1. elementary reaction Ti(CH₃C(CH₂)CH₃)Br₃* → TiBr₃* + CH₃C(CH₂)CH₃* on the Al termination of Al₃Ti(110): harmonic transition-state theory on rev-vdW-DF2 (remark: this method missed its lab check on barriers; the program warned about an electronic state) log10 of the backward rate constant in site⁻¹ s⁻¹ at 300 °C and unit coverages 7.2
2. dissociation of adsorbed SiCl₃CH₃ into adsorbed SiCl₂CH₃ and Cl on the Co/Si-terminated CoSi(100) surface: harmonic transition-state theory on RPBE//rev-vdW-DF2 (remark: DFT didn't follow the whole path) log10 of the backward rate constant in site⁻¹ s⁻¹ at 300 °C and unit coverages 1.5, log10 of the probability of reaction per surface impingement from the gas at 300 °C -11.3
3. dissociation of adsorbed AlH(CH₃)₂F into adsorbed AlH(CH₃)₂ and F on the Al/Rh-terminated RhAl(110) surface: harmonic transition-state theory on r²SCAN+rVV10//rev-vdW-DF2 (remark: the same calculation in rev-vdW-DF2 missed its lab check on barriers; a bond is so stretched that an adsorbate may be little more than its pieces) log10 of the backward rate constant in site⁻¹ s⁻¹ at 300 °C and unit coverages 9.9
4. the reaction hfac* + N2H4* → Hhfac* + NH2NH* on Cu(111), Hhfac: hexafluoroacetylacetone (enol), hfac: hexafluoroacetylacetonate: harmonic transition-state theory on r²SCAN+rVV10//rev-vdW-DF2 (remark: the same calculation in rev-vdW-DF2 missed its lab check on barriers) log10 of the backward rate constant in site⁻¹ s⁻¹ at 300 °C and unit coverages 11.5
5. Ni(PF₃)₄* → Ni(PF₃)₃* + PF₃* on Ni/Si-terminated NiSi(111): harmonic transition-state theory on RPBE//rev-vdW-DF2 log10 of the backward rate constant in site⁻¹ s⁻¹ at 300 °C and unit coverages -5.7, log10 of the probability of reaction per surface impingement from the gas at 300 °C -22.4
6. formation of NH₂NH* and HF* from N₂H₄* and F* on the (001) facet of β-Mo₂N terminated by both molybdenum and nitrogen: harmonic transition-state theory on optB88-vdW//rev-vdW-DF2 (remark: the same calculation in rev-vdW-DF2 missed its lab check on barriers) log10 of the backward rate constant in site⁻¹ s⁻¹ at 300 °C and unit coverages 10.0
7. the reaction SiFI3* → SiFI2* + I* on Si-terminated CoSi2(111): harmonic transition-state theory on RPBE//rev-vdW-DF2 log10 of the backward rate constant in site⁻¹ s⁻¹ at 300 °C and unit coverages -1.1, log10 of the probability of reaction per surface impingement from the gas at 300 °C -12.3
8. Al(CH₃)₂Br(ads) → Al(CH₃)₂(ads) + Br(ads) on the Mo(110) surface: harmonic transition-state theory on r²SCAN+rVV10//rev-vdW-DF2 (remark: the same calculation in rev-vdW-DF2 missed its lab check on barriers; an earlier saddle may be higher; a reactant or product has no intact minimum) log10 of the backward rate constant in site⁻¹ s⁻¹ at 300 °C and unit coverages 10.3
9. reaction of adsorbed NH₂ with adsorbed O to form adsorbed NH and adsorbed OH on the Si-terminated (112) surface of WSi₂ in the tetragonal structure: harmonic transition-state theory on RPBE//rev-vdW-DF2 log10 of the backward rate constant in site⁻¹ s⁻¹ at 300 °C and unit coverages 3.6
10. reaction Ru(cyclo[C(CHCH3)CHCHCHCH])(EtCp)* → Ru(EtCp)* + cyclo[C(CHCH3)CHCHCHCH]* on Al-terminated RuAl(100): harmonic transition-state theory on RPBE//rev-vdW-DF2 log10 of the backward rate constant in site⁻¹ s⁻¹ at 300 °C and unit coverages -0.6
11. AlH₂Cl_ad → AlHCl_ad + H_ad on Al-terminated γ-TiAl (110): harmonic transition-state theory on optB88-vdW//rev-vdW-DF2 (remark: the same calculation in rev-vdW-DF2 missed its lab check on barriers) log10 of the backward rate constant in site⁻¹ s⁻¹ at 300 °C and unit coverages 9.1, log10 of the probability of reaction per surface impingement from the gas at 300 °C 0.0
12. the reaction Ta(NH)Cl5* → Ta(NH)Cl4* + Cl* on N-terminated ε-TaN(10-11): harmonic transition-state theory on optB88-vdW//rev-vdW-DF2 (remark: the same calculation in rev-vdW-DF2 missed its lab check on barriers; a bond is so stretched that an adsorbate may be little more than its pieces) log10 of the backward rate constant in site⁻¹ s⁻¹ at 300 °C and unit coverages -10.4
13. CHOH(ads) → COH(ads) + H(ads) on Si-terminated NbSi₂(10-12): harmonic transition-state theory on RPBE//rev-vdW-DF2 log10 of the backward rate constant in site⁻¹ s⁻¹ at 300 °C and unit coverages 7.0
14. the reaction SiHOCH3* → SiOCH3* + H* on Si-terminated TaSi2(10-12): harmonic transition-state theory on RPBE//rev-vdW-DF2 log10 of the backward rate constant in site⁻¹ s⁻¹ at 300 °C and unit coverages 11.1
15. WHBr₄(ads) → WBr₄(ads) + H(ads) on the W(110) surface: harmonic transition-state theory on rev-vdW-DF2 (remark: this method missed its lab check on barriers; only an estimate, as no saddle converged; a reactant or product has no intact minimum) log10 of the backward rate constant in site⁻¹ s⁻¹ at 300 °C and unit coverages 5.8
16. reaction Ti(CH3CH(CH3)OH)(CH3CH(CH3)O)N* → Ti(CH3CH(CH3)O)N* + CH3CH(CH3)OH* on N/Ti-terminated TiN(100): harmonic transition-state theory on r²SCAN+rVV10//rev-vdW-DF2 (remark: the same calculation in rev-vdW-DF2 missed its lab check on barriers; a lower minimum than the products' lies just after the saddle) log10 of the backward rate constant in site⁻¹ s⁻¹ at 300 °C and unit coverages 12.7